Formula & Symmetry & System & Functional & Remark & Result \\
\hline
Ru₂CoCuAl₂(110) slab & #123 & 6.1 Å slab & DFT-HSE06 & doubtful & density of states within about 0.2 eV of the Fermi level 0.269 states/eV per atom \\
ZrTi₂Nb₆(001) slab & #12 & 14.0 Å slab & r2SCAN+SOC & - & density of states within about 0.2 eV of the Fermi level 1.509 states/eV per atom \\
Cu₃Si(0001) slab & #194 & 10.2 Å slab & PBEsol+D3(BJ)-ATM & - & density of states within about 0.2 eV of the Fermi level 0.362 states/eV per atom \\
Nb₃Au₂ & #139 & - & DFT-PBEsol & - & density of states within about 0.2 eV of the Fermi level 0.690 states/eV per atom \\
NbW₂ & #65 & - & SOGGA & - & density of states within about 0.2 eV of the Fermi level 0.438 states/eV per atom \\
Sr₃Ga₄ & #71 & - & DFT-PBEsol & - & density of states within about 0.2 eV of the Fermi level 0.679 states/eV per atom \\
WNi₈ & #139 & - & DFT-PBEsol & - & density of states within about 0.2 eV of the Fermi level 1.204 states/eV per atom; shear modulus (Hill average) 102.5 GPa; Young's modulus (Hill average) 270.0 GPa; elastic constant C11 416.2 GPa; elastic constant C12 116.0 GPa; elastic constant C13 207.2 GPa \\
Ti₂Sn(001) slab & #139 & 9.0 Å slab & DFT-r2SCAN & - & density of states within about 0.2 eV of the Fermi level 1.876 states/eV per atom \\
PdAgZn₂(110) slab & #225 & 4.3 Å slab & DFT-HSE06 & doubtful & density of states within about 0.2 eV of the Fermi level 0.248 states/eV per atom \\
MoFePtNi & - & (100) film, about 7 Å thick, with Ru for the outermost Fe & optB86b-vdW & doubtful & density of states within about 0.2 eV of the Fermi level 1.148 states/eV per atom; spin polarisation near the Fermi level -9.40 %; largest spin moment on one atom 1.970 μB \\
Hf₄NbN₄(001) slab & #87 & 4.5 Å slab & DFT-r2SCAN & - & density of states within about 0.2 eV of the Fermi level 0.574 states/eV per atom \\
PdAuSn₆Sb₂(100) slab & #5 & 11.6 Å slab & DFT-PBEsol & - & density of states within about 0.2 eV of the Fermi level 0.420 states/eV per atom \\